Calculated properties

rev-vdW-DF2 on r2SCAN+rVV10 geometries run on amorphous GeO2, reaction Ge-O + H2O → Ge-OH + H-O of one molecule with one Ge-O bond, at one 1.75 Å bond picked as typical, with the attacked Ge bonded to 4 O, and the leaving O to 2 Ge at an angle of 122° to the bond (remark: barely checked against measurements; a learned potential made the glass; probably about 0.2 eV too low, to judge by coupled cluster on molecules; the attacked bond doesn't fully break) finished: energy of the transition state with respect to the separated reactants (free molecule and glass) = 0.93 eV